First-principles data

With HSE06, we obtain for Cu6SnMoS8 (F-43m) a calculated electronic band gap of 1.67 eV.